Simulation summary

At the r²SCAN level, La5Ru2Sn (I4/mcm) shows a per-atom electron population of the occupied Sn(5s) states of 1.4, a centroid of the occupied Sn 5s PDOS (EF = 0) of -7.13 eV, a per-atom electron population of the occupied Sn(5p) states of 3.0 and a centroid of the occupied Sn 5p PDOS (EF = 0) of -1.71 eV.
At the r²SCAN level, Zr10Ga3Sb3 (P-62m) shows a per-atom electron population of the occupied Zr(4d) states of 3.1, a centroid of the occupied Zr 4d PDOS (EF = 0) of -1.77 eV, a per-atom electron population of the occupied Ga(4s) states of 1.2, a centroid of the occupied Ga 4s PDOS (EF = 0) of -6.50 eV, a per-atom electron population of the occupied Ga(4p) states of 2.5 and a centroid of the occupied Ga 4p PDOS (EF = 0) of -2.03 eV.
At the r2SCAN+rVV10 level, C₁₄H₁₇BrCl₂N₂S (P1̄) shows a per-atom electron population of the occupied S(3p) states of 3.8, a DOS-weighted average of E − E_VBM over occupied S 3p states of -3.82 eV, a per-atom electron population of the occupied Br(4p) states of 5.7, a DOS-weighted average of E − E_VBM over occupied Br 4p states of -0.73 eV, a per-atom electron population of the occupied Cl(3p) states of 5.1 and a DOS-weighted average of E − E_VBM over occupied Cl 3p states of -3.30 eV.
According to r²SCAN, B1 In1 Sc1 Zr2 (P4/mmm) has a per-atom electron population of the occupied Sc(3d) states of 1.7, a centroid of the occupied Sc 3d PDOS (EF = 0) of -1.65 eV, a per-atom electron population of the occupied Zr(4d) states of 2.9, a centroid of the occupied Zr 4d PDOS (EF = 0) of -1.92 eV, a per-atom electron population of the occupied In(5s) states of 1.2 and a centroid of the occupied In 5s PDOS (EF = 0) of -5.76 eV.
At the r²SCAN level, Ga3 Sn4 (C2/m) shows a per-atom electron population of the occupied Sn(5p) states of 2.3 and a centroid of the occupied Sn 5p PDOS (EF = 0) of -3.05 eV.
At the r²SCAN level, Rb₃CmF₈ (I4/mmm) shows a per-atom electron population of the occupied F(2p) states of 5.5 and a DOS-weighted average of E − E_VBM over occupied F 2p states of -1.58 eV.
At the r2SCAN+rVV10 level, I5 Rb2 Sn1 (Cm) shows a per-atom electron population of the occupied Rb(4p) states of 6.0, a centroid of the occupied Rb 4p PDOS (EF = 0) of -11.18 eV, a per-atom electron population of the occupied Sn(5s) states of 1.7, a centroid of the occupied Sn 5s PDOS (EF = 0) of -6.56 eV, a per-atom electron population of the occupied Sn(5p) states of 1.9 and a per-atom electron population of the occupied I(5p) states of 5.4.
At the r2SCAN+rVV10 level, C₁₅H₁₀Cl₂N₂O₂ (P1̄) shows a per-atom electron population of the occupied C(2p) states of 2.7, a DOS-weighted average of E − E_VBM over occupied C 2p states of -5.17 eV, a per-atom electron population of the occupied H(1s) states of 0.7, a DOS-weighted average of E − E_VBM over occupied H 1s states of -6.27 eV, a per-atom electron population of the occupied O(2p) states of 4.6 and a DOS-weighted average of E − E_VBM over occupied O 2p states of -3.59 eV.
According to r2SCAN+U, Cd1 F6 Ni2 (P4₂/mnm) has a per-atom electron population of the occupied Cd(4d) states of 9.9, a DOS-weighted average of E − E_VBM over occupied Cd 4d states of -5.37 eV, a per-atom electron population of the occupied Ni(3d) states of 8.1, a DOS-weighted average of E − E_VBM over occupied Ni 3d states of -1.57 eV, a per-atom electron population of the occupied F(2p) states of 5.8 and a DOS-weighted average of E − E_VBM over occupied F 2p states of -2.90 eV.
According to r²SCAN, Ac1 O3 Sc1 (Imma) has a per-atom electron population of the occupied O(2p) states of 4.8 and a DOS-weighted average of E − E_VBM over occupied O 2p states of -1.62 eV.
At the r²SCAN level, CaRuN3 (P2/m) shows a per-atom electron population of the occupied Ru(4d) states of 6.5, a centroid of the occupied Ru 4d PDOS (EF = 0) of -3.37 eV, a per-atom electron population of the occupied N(2p) states of 3.6 and a centroid of the occupied N 2p PDOS (EF = 0) of -5.55 eV.
At the r2SCAN+U level, Bi1 Cr1 Ga1 O5 (C2/c) shows a per-atom electron population of the occupied Ga(4p) states of 0.8, a centroid of the occupied Ga 4p PDOS (EF = 0) of -4.49 eV, a per-atom electron population of the occupied Cr(3d) states of 4.0, a centroid of the occupied Cr 3d PDOS (EF = 0) of -3.18 eV, a per-atom electron population of the occupied O(2p) states of 4.9 and a centroid of the occupied O 2p PDOS (EF = 0) of -3.43 eV.